| Crystal | Symmetry | System | Method | Remark | Result |
|---|---|---|---|---|---|
| a parallel bilayer of CdI2-type CaCl2 on InSe sliding from AbbA BcA to AbbA CaB stacking | - | sites lettered from the bottom, anions in capitals, strained to a common lattice | r2SCAN+rVV10 | not checked against measurements | sliding barrier (out of AbbA CaB stacking) 18.38 meV per unit cell; sliding barrier per area (out of AbbA CaB stacking) 1.309 meV/Å²; sliding barrier (out of AbbA BcA stacking) 14.49 meV per unit cell; peak interlayer shear stress (out of AbbA CaB stacking) 285 MPa |
| the gas-phase reaction ZrCl(NMe2)3 → ZrCl(NMe2)2 + NMe2 | - | - | PBE0-D3(BJ) | not checked against measurements | bond dissociation enthalpy at 298 K 361.1 kJ/mol; reaction entropy at 298 K and 1 bar 196 J/(mol K) |
| reactant adduct of the vapor-phase abstraction step MoOCl$_3$ + CH$_3$ → MoOCl$_2$ + CH$_3$Cl | - | triplet electronic state | ωB97M-V//ωB97X-D3(BJ) | not checked against measurements | enthalpy at 298 K relative to the separated reactants -37.2 kJ/mol |
| the (20-25)[1-210] symmetric tilt grain boundary in hcp Zr | - | - | DFT-PBEsol | not checked against measurements; the work of separation may be too high; may depend on the cell's size | work of separation 3.34 J/m² |
| gaseous SiCl2(OH)⁻ | - | singlet, anion of: dichloro(hydroxo)silicon | ωB97X-D3(BJ) | - | zero-point energy 0.449 eV; lowest harmonic wavenumber 159 cm-1; highest harmonic wavenumber 3862 cm-1 |
| gas-phase reaction TiF(OMe)3 → Ti(OMe)3 + F | - | - | a collision-limit estimate on r2SCAN-D4//PBE0-D3(BJ) | not checked against measurements | log10 of an upper bound on the high-pressure rate constant in s⁻¹ (200 °C) -45.8; log10 of an upper bound on the high-pressure rate constant in s⁻¹ (300 °C) -34.4; log10 of an upper bound on the high-pressure rate constant in s⁻¹ (400 °C) -26.5 |
| Ba2 Na1 O1 | Cmme, #67 | crystal structure from r2SCAN, cell edges a, c, b in order of increasing length | PBEsol + Boltzmann transport with a constant relaxation time | the same calculation in r2SCAN missed its lab check on Hall coefficients for a constant mean free path; without dispersion, so weakly bound layers or chains may lie too far apart | ordinary weak-field Hall coefficient at 295 K (negative if electron-like) (field along a) 5.42 ×10⁻¹⁰ m³/C; ordinary weak-field Hall coefficient at 295 K (negative if electron-like) (field along b) -10.4 ×10⁻¹⁰ m³/C; ordinary weak-field Hall coefficient at 295 K (negative if electron-like) (field along c) -7.76 ×10⁻¹⁰ m³/C; ordinary weak-field Hall coefficient at 295 K (negative if electron-like) (averaged over directions) -4.26 ×10⁻¹⁰ m³/C |
| Mg1 O1 | Fm-3m, #225 | Gd on the Mg site (Gd$_{Mg}$), charge state +1, free-carrier scattering neglected, defect concentration 1 × 10²⁰ cm⁻³ | r2SCAN + T-matrix and Boltzmann transport | this method missed its lab check on dopants that give free carriers | lattice thermal conductivity at 300 K (with only the defect's mass change) 42.5 W/(m K) |
| the gas-phase ion-pair formation e⁻ + Ir(NO) → Ir⁻ + NO⁺ + e⁻ | - | - | PBE0-D3(BJ)//ωB97X-D3(BJ) | not checked against measurements; includes a large, rough spin-orbit shift | thermochemical threshold energy at 0 K 10.82 eV |
| InGaZnO$_4$ with an amorphous structure | - | In atom (bonded to 6 O; 3.77 Å from the defect) at an O vacancy holding one H (charge +1; as H on metal; the missing O was bonded to 3 In and 1 Zn; nearest metals Zn at 1.8 Å, In at 2.2 Å, In at 2.3 Å, In at 2.5 Å and Zn at 3.0 Å) | LAK on r2SCAN geometries | such values missed their lab check, which had only other elements; a learned potential made the glass | quadrupole coupling C_Q of ¹¹⁵In -277 MHz |
| amorphous phase of In-Ga-Zn-O with 1:3:2 cation stoichiometry | - | O atom (bonded to 2 In and 1 Ga; to 2 In, 1 Ga and 1 Zn without the defect; 3.05 Å from the defect) at interstitial H (charge +1; as a hydroxyl; nearest metals Ga at 2.5 Å, Ga at 2.6 Å, In at 2.9 Å, In at 3.3 Å and Zn at 3.5 Å) | HSE06 on r2SCAN geometries | such values missed their lab check; a learned potential made the glass | quadrupole coupling C_Q of ¹⁷O 5.26 MHz |
| amorphous phase of In-Ga-Zn-O with 2:1:2 cation stoichiometry | - | Zn atom (bonded to 4 O; 3.97 Å from the defect) at an O vacancy (charge 0; the missing O was bonded to 1 In, 1 Ga and 1 Zn; nearest metals Ga at 1.6 Å, Zn at 1.6 Å, In at 2.0 Å, In at 3.5 Å and Ga at 3.6 Å) | DFT-r2SCAN | such values missed their lab check; a learned potential made the glass | quadrupole coupling C_Q of ⁶⁷Zn 15.2 MHz; field-gradient asymmetry η 0.57 |
| ScF$_3$(100) at its fivefold site | - | reaction Sc(HCOO)3* → Sc vacancy + Sc(HCOO)3(g) at a top Sc atom (originally bonded to 5 F), 1.62 nm² slab cell | r2SCAN+rVV10 | not checked against measurements; a state may be metastable; the vacancy's form may be peculiar to r2SCAN+rVV10 | desorption energy of the etch product 5.85 eV |
| w-GaN:Y with Y at 33.3% of cation sites | - | (0001) thin film, in-plane biaxial strain 0%, one Ga$_{32}$Y$_{16}$N$_{48}$ quasirandom supercell, homogeneous ferroelectric switching along the path through the planar h-BN-like configuration | DFT-PBEsol | the same calculation in r2SCAN+rVV10 missed its lab check; real films switch at far lower fields | intrinsic coercive field from the path's steepest slope (forward) 26.0 MV/cm; intrinsic coercive field from the path's steepest slope (backward) 26.1 MV/cm |
| Ru (0001), bare | - | isopropoxodimethylaluminium adsorbed on a full inhibitor layer of bis(dimethylamino)dimethylsilane (bound by SiMe2(NMe2)2 → SiC6H17N2* + ½ H2; 1.9 per nm²), in-plane cell area 1.57 nm² | transition-state theory on r2SCAN+rVV10 | not checked against measurements; with estimated vibrations | Arrhenius activation energy of molecular desorption (250 °C) 1.26 eV; log10 of the prefactor of molecular desorption in s⁻¹ (250 °C) 19.6; log10 of the rate constant of molecular desorption in s⁻¹ (150 °C) 4.5; log10 of the rate constant of molecular desorption in s⁻¹ (250 °C) 7.5; log10 of the rate constant of molecular desorption in s⁻¹ (350 °C) 9.4 |
| aqueous cleavage of the Si-H bond of Si(SiH3)(NH2)(OH)-H (a cluster model of silicon with nitrogen) by OH⁻ | - | associative pathway, 3 additional explicit waters, etchant concentration 1 mol/L | ωB97M-V/SMD//B3LYP-D4 | this method missed its lab check | Gibbs energy of the reactant complex relative to the separated reactants (25 °C) -4.8 kJ/mol; Gibbs energy of the first transition state relative to the separated reactants (Si-O forms and H transfer, 25 °C) 39.7 kJ/mol; Gibbs energy of the intermediate relative to the separated reactants (adduct, 25 °C) 16.1 kJ/mol; Gibbs energy of the second transition state relative to the separated reactants (Si-H breaks and 2 H transfers, 25 °C) 37.4 kJ/mol; Gibbs energy of the product complex relative to the separated reactants (25 °C) -87.6 kJ/mol |
| surface reaction CCCC(ads) → 2 C2(ads) on Ru/Si-terminated RuSi(110) (CsCl structure) | - | - | rev-vdW-DF2 | not checked against measurements; the surface itself rearranges | reaction energy (each species adsorbed separately) 0.33 eV |
| W_Ru in RuAl(110) (Al/Ru-terminated, site depth 2.1 Å) | - | - | rev-vdW-DF2 | this method missed its lab check on pure metals | substitution energy (W taken from solid W, Ru returned to solid Ru) 0.33 eV; segregation energy (from the like site 4.2 Å deep, negative if this site is favored) -0.96 eV |
| amorphous InZnO_x (In/Zn = 1/3) | - | In atom (neighbours O at 2.14, 2.15, 2.16, 2.18, 2.39 and 2.46 Å; H at 2.13 Å; nearest metal Zn at 2.99 Å; 2.13 Å from the defect) at interstitial H (charge 0; as H on metal; nearest metals Zn at 1.7 Å, Zn at 1.9 Å, In at 2.1 Å, In at 2.7 Å and Zn at 3.1 Å) | HSE06 on r2SCAN geometries | a learned potential made the glass; the structure isn't a minimum in HSE06; this method's Ga and In couplings were 30 to 70% too small in two measured radicals; the isotropic part lacks core polarization; this form is never the stable one in HSE06 | isotropic ¹¹⁵In hyperfine coupling -162 MHz; principal ¹¹⁵In hyperfine value (smallest in size) -139 MHz; principal ¹¹⁵In hyperfine value (middle in size) -172 MHz; principal ¹¹⁵In hyperfine value (largest in size) -174 MHz |
| aqueous equilibrium [In(H2O)6]³⁺ + CN⁻ ⇌ [In(CN)(H2O)6]²⁺ | - | ligand, in any protonation state: cyanide | LC-ωPBE-D3(BJ)/SMD//B3LYP-D4 with no outer waters | the same calculation in ωB97M-V/SMD missed its lab check; the method's mean absolute error on like measurements is 8.8 log units | log10 of the binding constant at 25 °C 12.3 |
| wurtzite GaN with 4.17% of the anions replaced by P | - | Ga$_{48}$P$_2$N$_{46}$ cell at its equilibrium lattice parameters | r2SCAN+rVV10 | not checked against measurements | lattice constant a 3.204 Å; lattice constant c 5.220 Å |
| the gas-phase reaction Pt(allyl)2 → Pt(allyl) + allyl | - | - | a collision-limit estimate on ωB97M-V//PBE0-D3(BJ) | not checked against measurements | log10 of an upper bound on the high-pressure rate constant in s⁻¹ (200 °C) -22.5; log10 of an upper bound on the high-pressure rate constant in s⁻¹ (300 °C) -14.9; log10 of an upper bound on the high-pressure rate constant in s⁻¹ (400 °C) -9.6 |
| B-Ta$_2$O$_5$ | - | Rh on the Ta site (Rh$_{Ta}$) | r2SCAN with HSE06 band edges | a charge may not be stable; the carriers may be the host's own | highest stable charge 4 e |
| an extra Mg atom in amorphous In2O3 | - | Fermi level at mid-gap | PBEsol on r2SCAN geometries | not checked against measurements; a learned potential made the glass | most stable charge state 2 e |